First-principles data

Task: estimate the HSE06 result for Ir replacing Zr in monoclinic zirconia in #14 (charge -2, spin 1/2, about C1 symmetry, nucleus: Zr with 7 O at 2.05 to 2.34 Å, 3.63 Å from the atom with the most spin) (remark: not checked against measurements; this charge is never the stable one; the sign means little, as η is near 1).
Answer: quadrupole coupling eQVzz/h of ⁹¹Zr 28.7 MHz and field-gradient asymmetry η 0.91

Q: What does HSE06 give for a complex of Al replacing Si and an O monovacancy in zircon-type ZrSiO4 (charge 0, spin 1/2, about Cs symmetry, nucleus: Zr with 8 O at 2.12 to 2.28 Å, 3.63 Å from the atom with the most spin)?
A: The quadrupole coupling eQVzz/h of ⁹¹Zr is -25.4 MHz, the field-gradient asymmetry η is 0.17, the net spin on the atom (in its Voronoi cell) is 0.008 electrons, the net s spin on the atom (in its PAW sphere) is 0.003 electrons, the net p spin on the atom (in its PAW sphere) is 0.001 electrons and the net d spin on the atom (in its PAW sphere) is 0.005 electrons.

Task: estimate the PBEsol on HSE06 geometries result for a complex of Al replacing Zr and W replacing Hf in ordered Hf0.5Zr0.5O2 in #7 (polar orthorhombic phase, Hf and Zr in alternate (001) planes, charge -1, spin 1, about C1 symmetry, nucleus: Zr with 7 O at 2.04 to 2.28 Å, 3.46 Å from the atom with the most spin) (remark: not checked against measurements).
Answer: quadrupole coupling eQVzz/h of ⁹¹Zr 22.0 MHz

Task: estimate the DD-PBE0 on HSE06 geometries result for Zr on Hf's site next to interstitial O in HfO2 in Pca21 (charge -1, spin 1/2, about C1 symmetry, nucleus: Zr with 8 O at 2.05 to 2.32 Å, part of the defect, 4.3 Å from the atom with the most spin) (remark: this charge is never the stable one; the electron may be partly the host's own).
Answer: quadrupole coupling eQVzz/h of ⁹¹Zr -20.2 MHz and net spin on the atom (in its Voronoi cell) 0.021 electrons